Computed values

We ran DD-r2SCAN on the complex formed by a Ti-for-Si substitution and a Mg-for-Si substitution (Ti(Si)–Mg(Si)) in beta-silicon nitride (global-minimum configuration found for each charge state) (remark: not checked against measurements) and found that its relaxation volume (charge -1, Fermi level at the valence band top) is 16.6 Å³ and its relaxation volume (charge -1, Fermi level at the conduction band bottom) is 14.3 Å³.